DFT results

1. the reaction Rh(acac)(cod)* → Rh(cyclo[CH2CH2CHCHCH2CHCHCH])(acac)* + H* on Rh(211) precovered with 5.6 Al per nm², 1.78 nm² cell, acac: acetylacetonate, cod: 1,5-cyclooctadiene: harmonic transition-state theory on r²SCAN+rVV10//rev-vdW-DF2 (remark: the same calculation in rev-vdW-DF2 missed its lab check on clean surfaces' barriers; it may split as it lands; the slab's lower magnetic state isn't used; may be too fast, as any rise to the separated fragments isn't counted) log10 k$_{fwd}$ (s⁻¹) at 200 °C 2.2, log10 k$_{fwd}$ (s⁻¹) at 300 °C 3.9, log10 k$_{fwd}$ (s⁻¹) at 400 °C 5.1
2. reaction Ru(CH$_{2}$CHCH$_{2}$)$_{2}$* + O* → Ru(CH$_{2}$CHCH$_{2}$)* + CH$_{2}$CHCH$_{2}$O* on the Ru(0001) surface: harmonic transition-state theory on rev-vdW-DF2 (remark: this method missed its lab check on barriers; the saddle is only one stage's, and another may be higher; a lower path, on which other bonds change too, may exist; the barrier may be far too high, as the path may not begin at the reactant's lowest pose; DFT didn't follow the whole path) 200 °C forward rate constant per site at unit coverages, log10(k/s⁻¹) -13.1, 300 °C forward rate constant per site at unit coverages, log10(k/s⁻¹) -8.3, 400 °C forward rate constant per site at unit coverages, log10(k/s⁻¹) -5.0, log10 of the reverse rate constant in s⁻¹ at 300 °C, per site at unit coverages -0.7